DFT-HSE06 predicts that zinc gallium telluride (I$\bar{4}$2m) has a magnetic moment per atom of 0.0 μB/atom. DFT-r2SCAN predicts that the (111) surface of Mg2Si (Fm-3m) has an ionization energy of 3.4 eV.